Simulation summary

Fe3Co (space group Immm), +1.5% biaxial strain in the (010) plane / MEAM (force field) / strain-induced change in total energy: 5.929 meV/atom / average in-plane stress (tensile positive): 5.269 GPa
Fe2PtNi5 (space group Cmmm), +1.5% biaxial strain in the (001) plane / CHGNet 0.3.0 (machine-learned potential) / strain-induced change in total energy: 1.391 meV/atom / average in-plane stress (tensile positive): 1.165 GPa
Zn₂Hg₃Se₅ (space group Cm), uniaxial strain ε = +2% along [100] / r2SCAN / strain-induced change in total energy: 2.218 meV/atom / uniaxial stress (+ tensile, − compressive): 1.357 GPa
V₂ZnO₄ (space group I4₁/amd), biaxially strained by +3% in the (100) plane, cell otherwise fixed / MACE-MPA-0 (machine-learned potential) / strain-induced change in total energy: 20.38 meV/atom / average in-plane stress (tensile positive): 9.100 GPa
ScPb2TaO6 (space group P4/mbm), -3% uniaxial strain along [100], other dimensions held / PBEsol / strain-induced change in total energy: 11.79 meV/atom / uniaxial stress (+ tensile, − compressive): -9.249 GPa
C₄H₉N (space group P2₁/c), shear strain of +2.25% between the [100] and [010] directions / rVV10 / strain-induced change in total energy: 0.106 meV/atom / shear stress: 0.154 GPa
nickel trialuminide (space group Pmmm), biaxially strained by -2.4% in the (010) plane / PET-OMAD-S (machine-learned potential) / strain-induced change in total energy: 10.60 meV/atom / average in-plane stress (tensile positive): -5.291 GPa
Cs2SiS3 (space group C2/m), +1% uniaxial strain along [100] / PET-OMat-S (machine-learned potential) / strain-induced change in total energy: 0.224 meV/atom / uniaxial stress (+ tensile, − compressive): 0.207 GPa
Si₄Ge₃Sn (space group Pmm2), biaxially strained by +4.5% in the (010) plane / SevenNet-l3i5 (machine-learned potential) / strain-induced change in total energy: 31.38 meV/atom / average in-plane stress (tensile positive): 4.503 GPa
Co₃WSi₅ (space group I-4m2), biaxially strained by -0.8% in the (001) plane / PET-MAD-S 1.6 (machine-learned potential) / strain-induced change in total energy: 1.467 meV/atom / average in-plane stress (tensile positive): -2.249 GPa
CaSb (space group P6₃/mmc), biaxially strained by +4.5% in the (0001) plane / r2SCAN (remark: doubtful: the k-mesh, or the interpolation on it, may be too coarse) / strain-induced change in total energy: 30.48 meV/atom / average in-plane stress (tensile positive): 3.013 GPa
Mg₂PbCl₆ (space group P-31m), shear strain of +2.25% between the [1-100] and [11-20] directions / PET-OMAD-S (machine-learned potential) / strain-induced change in total energy: 0.593 meV/atom / shear stress: 0.341 GPa